Simulation summary

| Crystal | Case | Functional | Remark | z_max(molecules) − z_max(uncoated surface), excluding H atoms [Å] |
|---|---|---|---|---|
| bare (101) surface of anatase TiO₂ | ordered monolayer of the carboxylic acid C12H25NO2 (R-COOH → RCOO* + H*, R = 11-aminoundecyl, H* on a surface anion), 5.17 molecules per nm², 2 per cell | rev-vdW-DF2 | this kind of calculation missed its lab check | 15.5 |